Computed values

[one-shot HSE06 on r2SCAN+rVV10 orbitals and geometries] polar o-phase (Pca21) Hf0.5Zr0.5O2 (111) film with 5 layers of metal ions and vacuum on both sides, polarization along the c axis, alternating Hf/Zr layers, per 45 Å² surface cell: 3 adsorbed H2O per side, 1 H⁺ moved from the positive to the negative side (remark: not checked against measurements): surface energy (mean of both faces, relative to the crystal and free H2O at 0 K) = 0.08 J/m2, energy relative to the bulk monoclinic (P21/c) phase and free H2O at 0 K = 89.8 meV per cation, energy of the crystal that it was cut from relative to the bulk monoclinic (P21/c) phase = 66.1 meV per cation, energy change from the bare film (per cell, taking up H2O, negative if favorable) = -6.865 eV
[PBEsol on r2SCAN+rVV10 geometries] M-phase (P21/c) HfO2 (-101) film with 8 layers of metal ions and vacuum on both sides, adsorbate density 1 HCl/35 Å² on each face (remark: not checked against measurements): surface energy (mean of both faces, relative to the crystal and free HCl at 0 K) = 0.48 J/m2, energy relative to the bulk monoclinic (P21/c) phase and free HCl at 0 K = 131.4 meV per cation, energy change from the bare film (per HCl taken up, negative if favorable) = -2.187 eV
[one-shot HSE06 on r2SCAN+rVV10 orbitals and geometries] M-phase (P21/c) ZrO2 (-101) film with 8 layers of metal ions and vacuum on both sides, adsorbate density 3 HCl/35 Å² on each face (remark: not checked against measurements): surface energy (mean of both faces, relative to the crystal and free HCl at 0 K) = -0.22 J/m2, energy relative to the bulk monoclinic (P21/c) phase and free HCl at 0 K = -60.1 meV per cation, energy change from the bare film (per HCl taken up, negative if favorable) = -1.167 eV